Simulation summary

dizirconium silicide (Zr<sub>2</sub>Si) in I4/mcm, Zr_Si-V_Si pair
functional: r²SCAN
remark: not checked against measurements; a lower path may exist; the path runs obliquely to this direction
pressure derivative of the migration enthalpy, ∂H<sub>m</sub>/∂p, for jumps within the basal plane: 13.2 Å³
Vineyard prefactor of the jump rate, basal-plane hop: 150 THz
magnitude of the imaginary frequency at the saddle point for basal-plane migration: 4.5 THz